[rev-vdW-DF2] reaction Mo((CH3)3CN)2Cl2* → Mo((CH3)3CN)2Cl* + Cl* on Mo(110) precovered with 6.8 Cl per nm², 1.75 nm² of surface per periodic cell (remark: this method missed its lab check on clean surfaces' barriers; a ligand has nearly left the adsorbed molecule; an earlier saddle may be higher): activation barrier from the adsorbed reactant = 0.30 eV
[optB88-vdW//rev-vdW-DF2] reaction Ir(EtCp)(cod)* → Ir(EtCp)* + cod* on Ir(111) precovered with 5.6 NH per nm², 1.61 nm² cell, cod: 1,5-cyclooctadiene (remark: the same calculation in rev-vdW-DF2 missed its lab check on clean surfaces' barriers; the layer has a lower arrangement that the search missed; the search may have missed a lower arrangement of the layer; the path may rise further; only an estimate, as no saddle converged; DFT didn't follow the whole path): activation barrier from the adsorbed reactant = 2.32 eV, energy of the transition state relative to the gas-phase reactant = 0.95 eV
[optB88-vdW//rev-vdW-DF2] the reaction Rh(C2H4)* → Rh* + C2H4* on Rh(100) (remark: the same calculation in rev-vdW-DF2 missed its lab check; an earlier saddle may be higher): activation barrier from the adsorbed reactant = 0.38 eV
[RPBE//rev-vdW-DF2] reaction Ru(CH2CHCHCH2)(PhEt)* → Ru(PhEt)* + CH2CHCHCH2* on Ru(0001) precovered with 5.0 O per nm², 1.59 nm² cell, PhEt: ethylbenzene (remark: a pose with a barely broken bond is lower; an adsorbed state may be short-lived; the barrier may be far too high, as the path may not begin at the reactant's lowest pose; DFT didn't follow the whole path; the reactant is unbound in this method, so this means little): activation barrier from the adsorbed reactant = 0.90 eV